Computed values

At the SevenNet-0 (machine-learned potential) level, Sr3Hf2NbO9 [P-3m1] shows a lowest optical phonon at the zone centre (negative if imaginary) of -82.17 cm⁻¹.
According to SevenNet-l3i5 (machine-learned potential), Pd3Co3Si2 [Pmmm] has a lowest optical phonon at the zone centre (negative if imaginary) of 21.96 cm⁻¹.
According to AIREBO (force field), a 2D sheet of carbon (+1.2% equibiaxial in-plane strain) has a lowest optical phonon at the zone centre (negative if imaginary) of 513.5 cm⁻¹.
According to LDA, stannite Cu2HgSiTe4 [I-42m] (-3.6% (001) biaxial strain) has a lowest optical phonon at the zone centre (negative if imaginary) of 30.35 cm⁻¹.
According to MACE-MPA-0 (machine-learned potential), TiTaCN [P4/mmm] has a lowest optical phonon at the zone centre (negative if imaginary) of 142.3 cm⁻¹.
According to MACE-MPA-0 (machine-learned potential), Ga7AlSb3As5 [Cm] has a lowest optical phonon at the zone centre (negative if imaginary) of 47.48 cm⁻¹.
According to r2SCAN+D3(BJ), hexagonal indium nitride ([11-20], [0001] shear strain component = +0.75%) has a lowest optical phonon at the zone centre (negative if imaginary) of 86.37 cm⁻¹.
According to SevenNet-l3i5 (machine-learned potential), CuZnTe2 [Pmc21] has a lowest optical phonon at the zone centre (negative if imaginary) of 21.44 cm⁻¹.
At the PBE level, In2CTe [R3m] (+2% (0001) biaxial strain) shows a lowest optical phonon at the zone centre (negative if imaginary) of 54.95 cm⁻¹.
At the GFN1-xTB (tight binding) level, Ga7AlSb2As6 [R3] shows a lowest optical phonon at the zone centre (negative if imaginary) of 50.98 cm⁻¹.
According to MACE-MPA-0 (machine-learned potential), TaMoIr3Co3 [Amm2] has a lowest optical phonon at the zone centre (negative if imaginary) of 90.80 cm⁻¹.
According to LDA, BePbAs2 [R3m] (remark: doubtful) has a lowest optical phonon at the zone centre (negative if imaginary) of 40.01 cm⁻¹.
According to LDA, arsenic triiodide [R-3] has a lowest optical phonon at the zone centre (negative if imaginary) of 44.38 cm⁻¹.
According to PBE, rock-salt titanium nitride (-0.75% (110) biaxial strain) has a lowest optical phonon at the zone centre (negative if imaginary) of 509.6 cm⁻¹.
According to SevenNet-0 (machine-learned potential), VRu2TaO8 [Cmm2] has a lowest optical phonon at the zone centre (negative if imaginary) of 96.11 cm⁻¹.
According to MACE-MPA-0 (machine-learned potential), Ca2GaSbO6 [P4/mmm] has a lowest optical phonon at the zone centre (negative if imaginary) of -40.04 cm⁻¹.
According to SevenNet-l3i5 (machine-learned potential), hcp cobalt [P63/mmc] (-3% (0001) biaxial strain) has a lowest optical phonon at the zone centre (negative if imaginary) of 134.7 cm⁻¹.
According to PBE, zinc-blende SiGe ([110], [001] shear strain component = +1.8%) has a lowest optical phonon at the zone centre (negative if imaginary) of 395.7 cm⁻¹.
According to r2SCAN, Cs3RbPt2Cl12 [P-4m2] (+6.75% shear strain between [001] and [100]) has a lowest optical phonon at the zone centre (negative if imaginary) of 34.99 cm⁻¹, a mean electronic relative permittivity of 3.025 and a long-wavelength refractive index (mean over directions) of 1.739.
According to PBEsol, WNb3 [P4/mmm] (+1.6% (100) biaxial strain) has a lowest optical phonon at the zone centre (negative if imaginary) of 142.6 cm⁻¹.
According to LDA, ZrSnTe4 [P-3m1] has a lowest optical phonon at the zone centre (negative if imaginary) of 25.51 cm⁻¹.
At the GFN1-xTB (tight binding) level, In3Al4P4As3 [R3m] shows a lowest optical phonon at the zone centre (negative if imaginary) of 10.81 cm⁻¹.
According to PBE, Ru2GeSi [P21] ([010] axis strained uniaxially by -0.75%) has a lowest optical phonon at the zone centre (negative if imaginary) of 131.6 cm⁻¹.
According to r2SCAN+D3(BJ), anatase TiO2 [I41/amd] (+2% biaxial strain in the (001) plane) has a lowest optical phonon at the zone centre (negative if imaginary) of 100.3 cm⁻¹, a mean electronic relative permittivity of 6.061, a long-wavelength refractive index (mean over directions) of 2.462 and a birefringence (extraordinary less ordinary index) of -0.067. In the lab, unstrained TiO2 (anatase, I41/amd) shows an electronic permittivity of 6.25 (single crystal, from square of refractive index), a refractive index of 2.52 (mean index) and a size of the birefringence of 0.073 (at 589 nm).